Calculated properties

PBEsol predicts that MnCd₂Zn₅O₈ (space group P3m1, No. 156) has a net moment of 0.30 μB/atom. LDA gives FeAlNP (space group P3m1, No. 156) (remark: not the ground state) a net moment of 0.90 μB/atom. PBE gives ilmenite-type MnSnO₃ ((0001)-plane biaxial strain: -2.25%, cell clamped out of plane) a net moment of 0.00 μB/atom. PBEsol gives Mn₂FeTe₃ (space group R3̄c, No. 167) (biaxial ε_∥ = +1.5%, (0001) plane) (remark: doubtful) a net moment of 1.41 μB/atom.